Computed values

Formula, Space group, System, Functional, Result
GeSi₆C₇, R3, -, r²SCAN, elastic shear modulus 197 GPa; modulus of elasticity in tension 455 GPa
Ca4LaPd3, I4/mcm, (103) surface, r²SCAN, surface energy per unit area 0.70 J/m²
La₆SnTe₇, R3, -, r2SCAN+rVV10, net spin moment 0.00 μB/atom
Gd₃Lu₄ScH₈O₈, P-4m2, -, r²SCAN, maximum local magnetic moment 6.84 Bohr magnetons; magnetisation μ_0M 0.00 T; ferromagnetic stabilization energy relative to the lowest competing magnetic order -3 meV per magnetic atom